Computed values

| Compound | Space group | Case | Functional | Remark | Result | experimental value |
|---|---|---|---|---|---|---|
| rhombohedral Pr$_{2}$MgAu$_{4}$Hg$_{2}$ | R$\bar{3}$m | - | PBEsol | 4f moments left out | net spin moment 0.00 μB per atom | - |
| tetragonal LiYO$_{2}$ | - | - | HSE06 | - | calculated E$_{gap}$ 6.05 eV | - |
| hexagonal Tl$_{3}$AsO$_{4}$ | P6$_{3}$ | - | at 0 K, r2SCAN | - | largest linear electro-optic coefficient at constant strain 8.54 pm/V; largest clamped electro-optic figure of merit n³r/ε with ε along the field 4.60 pm/V; clamped Pockels figure of merit n³r maximised over direction 78.3 pm/V | - |
| tetragonal LaNiGe$_{2}$Si | I4mm | - | r²SCAN | - | enthalpy of formation -0.64 eV atom⁻¹ | - |
| LaAcO3 | P3m1 | - | r²SCAN | - | calculated E$_{gap}$ 4.21 eV | - |
| Li2PdCl5 | C2/m | - | r2SCAN+rVV10, from the optical spectrum | - | free-carrier plasma energy 2.68 eV | - |
| tetragonal NaPaN$_{2}$ | I4$_{1}$/amd | - | r²SCAN | - | cell volume per atom 14.9 Å³ per atom | - |
| tetragonal Mg$_{2}$Pd | I4/mcm | - | phonons alone in PBEsol, at 300 K | - | 300 K mean free path of conduction electrons 24.0 nm | - |
| YIr2P2 | P-3m1 | - | r²SCAN | - | enthalpy of formation -1.08 eV atom⁻¹ | - |
| trigonal Nb$_{5}$B$_{8}$F$_{2}$ | P$\bar{3}$m1 | - | r²SCAN | - | cell volume per atom 10.2 Å³ per atom | - |
| BaCaGe4 | P6/mmm | - | PBEsol | - | mass per unit volume 5.22 g/cm^3; D(E$_{F}$) 0.44 per eV per atom | - |
| CdSe | F-43m | - | a learned potential, Reuss's bound at 300 K, on a structure that the potential relaxed and DFT didn't | - | Reuss-averaged bulk modulus B$_{R}$ at 300 K (ML potential) 56.8 GPa | CdSe (P63mc): bulk modulus 53 GPa |
| Cs4AuBi3 | P21 | - | r2SCAN+rVV10 | - | cell volume per atom 47.4 Å³ per atom | - |
| KNa2Ag2Cl5 | I4/mmm | - | r²SCAN | - | high-frequency dielectric constant 3.14; min. optical phonon freq. 26 1/cm; top of the phonon spectrum at Γ with the LO–TO correction applied 269 1/cm; Ag vibrational wavenumber (in phase with its own images) 53 1/cm | - |
| Sc4GeSi3 | Pmm2 | wavelength: 633, thickness: 10 | PBEsol, from the optical spectrum | - | free-carrier plasma energy 3.85 eV | - |
| orthorhombic LiAlF$_{4}$ | Cccm | - | r2SCAN, of the electrons alone, at long wavelengths | - | Δn 0.014; optical refractive index 1.333 | - |
| trigonal Hg$_{3}$SbF$_{6}$ | P$\bar{3}$m1 | - | r2SCAN+rVV10 | - | mass per unit volume 7.86 g/cm^3; energy above the convex hull of competing phases 36 meV/atom; energy of cohesion 2.83 eV atom⁻¹; D(E$_{F}$) 0.09 per eV per atom | - |
| orthorhombic Ca$_{2}$CdAs$_{2}$ | Cmc2$_{1}$ | - | r2SCAN+rVV10 | - | static dielectric constant ε$_{0}$ 16.9 | - |
| ilmenite NaBiO3 | R-3 | - | r²SCAN | - | static dielectric constant ε$_{0}$ 9.6 | - |
| monoclinic Hg$_{2}$Zn$_{2}$(SO$_{4}$)$_{3}$ | C2 | NM calculation | r2SCAN+rVV10 | - | cell volume per atom 12.9 Å³ per atom | - |
| Ga4GeSiS4 | R3m | - | r²SCAN | - | r2SCAN high-frequency relative permittivity 6.77 | - |
| cubic MgZnO$_{2}$ | F$\bar{4}$3m | - | r2SCAN+rVV10 | - | enthalpy of formation -2.26 eV atom⁻¹ | - |
| orthorhombic GaAl$_{4}$As$_{5}$ | Imm2 | - | DD-r2SCANH with spin-orbit coupling | - | calculated E$_{gap}$ 2.19 eV | - |
| orthorhombic SnI$_{2}$ | Pmma | - | r2SCAN, averaged at 300 K | - | direction-averaged hole mass 1.14 m_0 | - |
| tetragonal Li$_{4}$Pt$_{4}$BeB | P4/m | - | r²SCAN | relaxed again into space group P4/m | electrical resistivity of a square nanowire 8 nm wide at 300 K (r2SCAN) 45.9 uOhm cm | - |
| tetragonal Tl$_{2}$IBr | P4/mmm | - | HSE06 | - | calculated E$_{gap}$ 2.33 eV | - |
| tetragonal Pd$_{2}$OBr$_{2}$ | I4$_{1}$/amd | - | HSE06+D3 | - | enthalpy of formation -0.40 eV atom⁻¹ | - |
| CoBeAl | P4/nmm | - | r²SCAN | - | mass per unit volume 4.97 g/cm^3; energy above the convex hull of competing phases 185 meV/atom; energy of cohesion 4.28 eV atom⁻¹; D(E$_{F}$) 0.32 per eV per atom | - |
| pyrite-type ZnS$_{2}$ | - | - | r2SCAN+rVV10 | - | enthalpy of formation -0.54 eV atom⁻¹ | - |
| RbNa2AlH6 | R3 | - | PBEsol | - | mass per unit volume 2.15 g/cm^3 | - |
| trigonal Si$_{4}$CH$_{3}$Br | P3 | - | a calculation of effective masses (r2SCAN on HSE06+D3's structure, without spin-orbit coupling) | - | maximum eigenvalue of the hole effective-mass tensor 13.62 m_0; energy separation to the next band at the valence band maximum 0.00 eV; smallest vertical gap to the next band up among states near the conduction band edge 0.69 eV; minimum VB1–VB2 splitting over states near the VBM 0.00 eV | - |
| CoAlV2O8 | Cm | - | HSE06 | - | calculated E$_{gap}$ 2.86 eV | - |